- huebnerite manganese(II) tungstate: rVV10 ΔH<sub>f</sub> -2.15 eV per atom [experiment: formation enthalpy -1305 kJ/mol (monoclinic, 298 K)]
- L12 LaPd3 (Pm-3m): r2SCAN ΔH<sub>f</sub> -0.82 eV per atom